Computed values

When a film, in (010) orientation, of dichromium boride (about 7 Å thick, with molybdenum in place of the outermost chromium) is calculated with r2SCAN (remark: doubtful), the vacuum work function is 3.6 eV. We ran mBEEF on the (010) surface plane of Y₂GeAs (space group Cmcm, #63) (11.1 Å thick film) and found that its vacuum work function is 3.9 eV.